DFT results

We ran r2SCAN+rVV10//rev-vdW-DF2 on cyclo[C(CHCHO)CHCHCHCH] adsorbed on Rh(100) (remark: the same calculation in rev-vdW-DF2 missed its lab check) and found that its adsorption energy (negative if bound) is -5.60 eV and its formation energy (against H2O(g), CH4(g) and H2(g)) is 5.83 eV.
When an S atom (bonded to 2 O, and to O of the surface) of intact adsorbed SO2 on hydroxyl-covered monoclinic HfO2(-111) with OH densities of 2.3 nm⁻² (terminal) and 2.3 nm⁻² (bridging) (adsorbed at an areal density of 0.76/nm²) is calculated with HSE06 ΔSCF on r2SCAN+rVV10 geometries (remark: not checked against measurements; less sure, as electrons probably drifted into a level that the hole pulls down), the core-level S 2p3/2 binding-energy shift (relative to S bonded to 2 O in gaseous SO2) is -2.23 eV.
When the reaction Ni(iPr-amd)2* + H* → Ni(iPr-amd)* + HiPr-amd* on Al-terminated NiAl(100) (HiPr-amd: N,N'-diisopropylacetamidine, iPr-amd: N,N'-diisopropylacetamidinate) is calculated with RPBE//rev-vdW-DF2 (remark: this method puts whole depositions too far uphill; an adsorbed state has a lower form, perhaps behind a barrier), the reaction energy (each species adsorbed separately) is -3.87 eV.
We ran DFT-HSE06 on interstitial O near the interface of SiO2 on the polar faces of 4H-SiC (2.0 Å into the amorphous SiO2 from interface 2, the C face, (000-1), of 4H-SiC against SiO2, bonded to 1 O + 1 Si at charge 0, bonded to 2 Si at charge -2) (remark: one site in one model; its rebonding leaves an atom further out short of a bond; not converged with the cell's size; its depth differs with its charge; this method missed its lab check) and found that its transition level above valence band of 4H-SiC (-1/-2) is 2.21 eV, its transition level below conduction band of 4H-SiC (-1/-2) is 0.93 eV, its transition level above valence band of amorphous SiO2 (-1/-2) is 4.48 eV and its transition level below conduction band of amorphous SiO2 (-1/-2) is 2.99 eV.
When a freestanding (001)-oriented ZrO2 thin film 6 cation layers thick, cut from the ferroelectric orthorhombic Pca2_1 phase (polar c axis, 1×2 cell, 2 OH⁻ on the P+ face and 2 H⁺ on the P− face, 2 Sm_Zr + 1 V_O per 53 Å² cell, Sm in the outermost cation layer of the P+ face) is calculated with r2SCAN on r2SCAN+rVV10 geometries (remark: the same calculation in r2SCAN+rVV10 missed its lab check; includes a lasting rearrangement of the host; the doped film is only metastable with the dopants in the middle; includes a rearrangement of a face with the dopants in the middle), the segregation energy from the film's middle (negative if favorable) is -0.377 eV per Sm.
We ran rev-vdW-DF2 on Nb(CH3)3Cl2 on Si-terminated NbSi2(10-12) with 5.2 I atoms per nm² preadsorbed (A = 1.53 nm²) and found that its longest Nb-C bond length within the adsorbate is 2.17 Å and its Nb-Cl bond length within the adsorbate is 2.33 Å.
When an O vacancy with added S near the interface of amorphous Al2O3 on amorphous InGaZn4O7 (0.2 Å into the amorphous Al2O3 from interface 1) is calculated with HISS (remark: one site in one model; the passivant doesn't stay bonded at the defect; includes a wider rearrangement of the stack; the same calculation in HSE06 missed its lab check), the transition level above valence band of amorphous InGaZn4O7 (+6/0) is 1.91 eV.
We ran DFT-PBEsol on the band of the scissor of CH2 bonded to two C (mixed with the antisymmetric deformation of CH3 bonded to C; one mode per cell) at the reacting site after the step O-H* + O-Si(nPr)Cl2* → (O)2Si(nPr)Cl* + HCl (earlier: Si(nPr)Cl3 binds at O-H and loses Cl as HCl) on amorphous SiO2 with 4.1 OH per nm² (1.5 nm² cell) (remark: such values missed their lab check in r2SCAN+rVV10; one small patch, and a learned potential made the glass; the product may have lower forms) and found that its harmonic wavenumber is 1415 cm-1.
We ran transition-state theory with Eckart tunneling on r2SCAN-D4//ωB97X-D3(BJ) on the gas-phase ligand exchange Mo(CH2CHCH2)4 + AlH3 → MoH(CH2CHCH2)3 + AlH2(CH2CHCH2) (remark: not checked against measurements; a lower saddle may exist; one step's saddle wasn't found in DFT; the pair may be trapped as a complex) and found that its log10 of the rate constant in cm³ molecule⁻¹ s⁻¹ (100 °C, high-pressure limit) is -14.1, its log10 of the rate constant in cm³ molecule⁻¹ s⁻¹ (200 °C, high-pressure limit) is -13.8, its log10 of the rate constant in cm³ molecule⁻¹ s⁻¹ (300 °C, high-pressure limit) is -13.6 and its log10 of the rate constant in cm³ molecule⁻¹ s⁻¹ (400 °C, high-pressure limit) is -13.5.
We ran LAK on r2SCAN geometries on an O atom (bonded to 1 In, 1 Ga and 1 Zn; 3.10 Å from the defect) at an O vacancy holding one H (charge -1; as H on metal; the missing O was bonded to 1 In, 1 Ga and 1 Zn; nearest metals Zn at 1.7 Å, Ga at 1.7 Å, In at 2.3 Å, In at 2.8 Å and Zn at 3.2 Å) in amorphous mixed oxide of indium, gallium and zinc in the atomic proportions 2:1:3 (remark: such values missed their lab check; a learned potential made the glass; it may ionize in a larger cell; metals trap two of the electrons, and in HSE06 such forms are almost never as stable as charge +1; the sign means little, as η is near 1) and found that its quadrupole coupling C_Q of ¹⁷O is 5.32 MHz.
We ran HSE06 ΔSCF on r2SCAN+rVV10 geometries on a C atom (bonded to 2 H and 2 C; one of 2 alike) of intact adsorbed Ru(EtCp)2 on monoclinic ZrO2(-111) hydroxylated to 4.5 bridged OH groups/nm² (adsorbed at an areal density of 0.75/nm²) (remark: its lab check passed, but had no case like this) and found that its core-level C 1s binding energy (from the vacuum level of the adsorbate-free surface, calibrated to one measured line) is 289.97 eV.
When S on O's site in beta-Ga2O3 [C2/m] (charge +4, on the O site with 3 Ga at 1.84 to 1.94 Å) is calculated with DFT-r2SCAN (remark: metastable, as the same atoms form a lower defect), the Bader charge of O (one atom 2.0 Å from the defect's centre) is -1.28 e, the Bader charge of O (one atom 2.1 Å from the defect's centre) is -1.25 e, the Bader charge of Ga (one atom 2.2 Å from the defect's centre) is 1.89 e, the Bader charge of Ga (one atom 2.3 Å from the defect's centre) is 1.82 e, the Bader charge of O (one atom 2.7 Å from the defect's centre) is -1.28 e and the Bader charge of O (one atom 2.8 Å from the defect's centre) is -1.30 e.
When the neutral complex [Pt(NH3)(OH)4(H2O)] in water (octahedral, S = 0) is calculated with B3LYP-D4/C-PCM with 12 explicit outer waters, the mean bond length from Pt to ammonia is 2.058 Å, the mean bond length from Pt to hydroxide is 2.016 Å, the mean bond length from Pt to water is 2.060 Å, the number of hydrogen bonds donated to the outer waters is 7 and the number of hydrogen bonds accepted from the outer waters is 7.
We ran RPBE at r2SCAN's lattice on the Al_Si–B_C center in 4H-SiC [P6_3mc] (4H polytype, charge state +4, C_3v symmetry) and found that its mean distance from B to 4 C neighbours (for the defect's B) is 1.760 Å.
When the reaction cyclo[CH2CHCHCHCHCH]* → C6H6* + H* on Si/Ti-terminated Ti5Si3(0001) is calculated with RPBE//rev-vdW-DF2 (remark: the program warned about an electronic state), the activation barrier from the adsorbed reactant is 0.62 eV.
We ran DFT-HSE06 on the point defect Ir_Al in corundum (Al2O3) (charge -1, spin 1/2, about C1 symmetry, nucleus: O with 4 Al at 1.80 to 2.02 Å, 4.3 Å from the atom with the most spin) and found that its principal ¹⁷O hyperfine value (smallest in size) is -4.96 MHz, its principal ¹⁷O hyperfine value (middle in size) is -5.04 MHz, its principal ¹⁷O hyperfine value (largest in size) is -7.12 MHz and its core-polarization part of the isotropic ¹⁷O hyperfine coupling is 0.39 MHz.